* tetragonal TlGaFe6 (P4/mmm): HSE (remark: doubtful: it relaxed to a cell whose proportions differ from the given one's by over 8%) net spin moment 2.22 Bohr magnetons per atom
* rhombohedral MgGe2 (R-3m): HSE (remark: doubtful: it includes the strain energy of another functional's geometry) formation energy -0.02 eV atom⁻¹
* monoclinic Pb6SSeTe4 (Cm), -2% biaxial strain in the (100) plane: HSE calculated VBM–CBM gap 0.86 eV
* orthorhombic Ni6MnFe5 (Immm): GGA-PBEsol near-Fermi-level density of states (DOS, window half-width ≈ 0.4 eV) 1.006 states/eV per atom, near-E_F spin polarization -2.74 %, largest on-site spin moment 2.621 μ_B
* orthorhombic YMg3Te4 (Cmmm), +1% biaxial strain in the (001) plane: r²SCAN volume per atom 28.0 Å3/atom
* Ga6As5Sb (Pm): HSE E_onset (α = 10 μm⁻¹) 2.352 eV, reflectivity at 589 nm 35.02 %, refractive index at 589 nm 3.878, imaginary part of the refractive index at 589 nm 0.277, refractive index at 193 nm 1.704, imaginary part of the refractive index at 193 nm 2.849
* tetragonal LaAgGe2Al (I-4m2): PET-OMat-S (machine-learned potential) formation energy -0.47 eV atom⁻¹
* AgFe2GaTe4 (P1): PBEsol+DMFT (remark: not the ground state) largest local d moment surviving at long times in the paramagnet 2.737 μ_B, largest instantaneous d-electron local moment 2.873 μ_B
* NbRh2Fe (P4/mmm): SevenNet-0 (machine-learned potential) (remark: doubtful: the cell is unstable against strain in DFT) elastic stiffness c11 185.1 GPa, elastic stiffness c12 203.6 GPa, elastic stiffness c13 159.8 GPa, elastic stiffness c33 329.7 GPa, elastic stiffness c44 56.71 GPa
* orthorhombic Ni3Mn3Y5Mg (Imm2), on the lattice of MgSc5Mn3Ni3: GGA-PBEsol mean nearest-neighbour distance 2.659 Å, mean distance d_avg of the 14 nearest atoms from the Y site 2.916 Å
* trigonal HfNb2Ba3O9 (P-3m1): SCAN near-Fermi-level density of states (DOS, window half-width ≈ 0.4 eV) 0.244 states/eV per atom
* orthorhombic SnPd5 (Pmmn): GGA-PBEsol Debye temperature derived from elastic moduli 287.6 K
* rhombohedral Ga7As6Sb (R3m): HSE (remark: doubtful: it includes the strain energy of another functional's geometry) formation energy -0.42 eV atom⁻¹
* γ-magnesium hydride, +0.8% uniaxial strain along [010]: GGA-PBEsol conduction-band effective mass 0.51 mₑ
* cubic ordered GeTe0.75Se0.25 (Pm-3m): GGA-PBEsol formation energy -0.11 eV atom⁻¹
* hexagonal Mn3P (P6322): r²SCAN (remark: not the ground state) net spin moment 2.38 Bohr magnetons per atom
* monoclinic Ge2ZrF8 (C2/m): rev-vdW-DF2 formation energy -2.93 eV atom⁻¹
* monoclinic ZnPb5Se6 (C2/m), +3% uniaxial strain along [001]: evGW0@PBEsol calculated VBM–CBM gap 0.76 eV
* trigonal barium zincate (P3121), -2.4% biaxial strain in the (10-10) plane, other dimensions held: GGA-PBEsol conduction-band effective mass 0.39 mₑ
* orthorhombic GaCr2VB4 (Pmmm): AM05 near-Fermi-level density of states (DOS, window half-width ≈ 0.2 eV) 0.476 states/eV per atom
* orthorhombic HfAg2Rb2S4 (C222): MACE-MPA-0 (machine-learned potential) volume per atom 29.0 Å3/atom
* rhombohedral indium sulfide (R-3c), +0.75% uniaxial strain along [0001]: GLLB-SC conduction-band effective mass 0.11 mₑ
* orthorhombic aluminum niobate (Cmcm), on the lattice of AlVO4: r²SCAN G_Hill 42.13 GPa, VRH Young's modulus 113.9 GPa, Hill-averaged Poisson ratio 0.352, longitudinal sound velocity v_l (polycrystalline) 6.253 km/s, polycrystalline transverse sound velocity 2.986 km/s, Debye temperature derived from elastic moduli 452.7 K
* tetragonal Sn2Cu2Y (P4/nmm), -2% biaxial strain in the (001) plane: DFT-LDA near-Fermi-level density of states (DOS, window half-width ≈ 0.2 eV) 0.337 states/eV per atom